Computed values

an N dangling bond (backed by two Si and one Ga) near the interface of Si3N4 on the polar faces of Al0.25Ga0.75N, 1.1 Å into the amorphous Si3N4 from interface 1, the metal face, (0001), of Al0.25Ga0.75N against Si3N4, total charge 0, reaction: N-H + H′2 → N-H′ + HH′ | DFT-HSE06 (remark: one path at one site in one model; an end point may not be fully relaxed; not checked against measurements) | FS energy vs. lone neutral passivated center and H2(g) 1.76 eV